Calculated properties

reaction Ru(acac)2(CO)2* → Ru(acac)2(CO)* + CO* on Ru(10-15) precovered with 5.9 NH per nm², 1.69 nm² cell, acac: acetylacetonate / r2SCAN+rVV10//rev-vdW-DF2 (remark: the same calculation in rev-vdW-DF2 missed its lab check on clean surfaces' barriers; the layer rearranges into a higher form than its reference, and a lower one may exist; the search may have missed a lower arrangement of the layer; the barrier may be far too high, as the top wasn't joined to the reactant; no saddle, as the path falls straight to the products) / energy of the proposed path's top above the adsorbed reactant: 0.27 eV / energy of the proposed path's top relative to the gas-phase reactant: -2.54 eV
O loss from MoO2(acac)2* to give MoO(acac)2*, with O left adsorbed, on Mo(321) already covered by 7.8 adsorbed H per nm², 1.67 nm² cell, acac: acetylacetonate / RPBE//rev-vdW-DF2 (remark: the barrier may be far too high, as the path may not begin at the reactant's lowest pose; no saddle was found on the path) / energy of the proposed path's top above the adsorbed reactant: 1.08 eV / energy of the proposed path's top relative to the gas-phase reactant: -1.31 eV